{"formula": "CsTmS2", "sg": "P63/mmc", "xc": "MACE-MPA-0 (machine-learned potential)", "bulk modulus K [GPa]": 45}
{"formula": "ScGa", "sg": "Pnma", "xc": "LDA", "remark": "doubtful: it includes the strain energy of another functional's geometry", "E_f [eV atom⁻¹]": -0.63}